{"formula": "initially clean Mo(110) with 7.2 N atoms added per nm²", "case": "recoil ejection of N from the surface, kick along the outward normal to the N atom, which has 3 N-Mo bonds to the surface and is outermost, 0.84 nm² cell at 0 K", "xc": "r2SCAN molecular dynamics", "remark": "this method missed its lab check on differences between elements' cohesive energies; from the kinematics of one elastic head-on hit from behind, so not a sputtering threshold", "He ion energy required to give the threshold recoil in a head-on elastic collision [eV]": 9.56, "Ne ion energy required to give the threshold recoil in a head-on elastic collision [eV]": 6.83, "Ar ion energy required to give the threshold recoil in a head-on elastic collision [eV]": 8.59, "Kr ion energy required to give the threshold recoil in a head-on elastic collision [eV]": 13.5, "Xe ion energy required to give the threshold recoil in a head-on elastic collision [eV]": 19.0, "minimum electron kinetic energy needed to reach the recoil threshold [keV]": 40.6}